Q: What does DFT-r2SCAN give for ordered In0.4Al0.6P0.2As0.8 in No. 119?
A: The volume is 24.4 Å³/atom.

Q: What does CHGNet 0.3.0 (machine-learned potential) give for 3C-BaOsO3 (at 12 gigapascals)?
A: The volume is 12.7 Å³/atom.